compound & space group & system & theory & theoretical electronic band gap [eV] & experiment \\
\hline
InBN2 & R3m & - & r2SCAN & 1.06 & - \\
HfZrO$_4$ & Cmmm, #65 & uniaxially strained by +3% along [001] & PBE & 3.60 & - \\
YNbO4 & P-4m2 & at 4 GPa & PBEsol & 1.64 & YNbO4 (C2/c) at ambient pressure: optical gap 4.3 eV (luminescence excitation spectrum) \\
PtAuCu$_2$Zn$_4$ & Pmmm, #47 & in the CoAuCu$_2$Zn$_4$ lattice & PBE & 0.00 & - \\